Calculated properties

a parallel bilayer of CdBr2 in AbC CaB stacking, sites lettered from the bottom, anions in capitals
functional: HSE06-D3(BJ) on r²SCAN+rVV10 geometries
remark: not checked against measurements; sensitive to the layer spacing, which this method didn't relax
relative energy with respect to AbC AbC stacking: 81.36 meV per unit cell

a bilayer of SnSSe (S-Sn-Se from the bottom) with its upper layer shifted 7/12 of the cell's long diagonal from AbC CaB stacking, sites lettered from the bottom, anions in capitals, AbC AbC is at 1/3
functional: r²SCAN+rVV10
remark: not checked against measurements
relative energy with respect to AbC AbC stacking: 19.56 meV per unit cell
perpendicular distance between facing atomic planes of neighbouring layers: 3.228 Å
ΔV (top vacuum − bottom vacuum): 573.4 mV

ZrSSe (S-Zr-Se from the bottom) on HfSe2 bilayer with the HfSe2 layer on AbC and the ZrSSe layer on BcA sites, stacking listed bottom to top, anions in uppercase, layers strained to a common in-plane lattice constant
functional: r²SCAN+rVV10
remark: not checked against measurements
relative energy with respect to AbC AbC stacking: 22.86 meV per unit cell
perpendicular distance between facing atomic planes of neighbouring layers: 3.196 Å
ΔV (top vacuum − bottom vacuum): -116.7 mV
interlayer C-mode frequency (rigid-layer approximation): 10.4 cm-1
wavenumber of the rigid-layer breathing mode: 29.5 cm-1
electron transfer from the bottom layer to the top layer: 1.28 ×10¹² cm⁻²

HfS2 under HfSSe (S-Hf-Se from the bottom), AbC CaB-stacked bilayer, stacking listed bottom to top, anions in uppercase, layers strained to a common in-plane lattice constant
functional: rev-vdW-DF2
remark: not checked against measurements; sensitive to the choice of valence shells
relative energy with respect to AbC AbC stacking: 74.51 meV per unit cell
perpendicular distance between facing atomic planes of neighbouring layers: 3.489 Å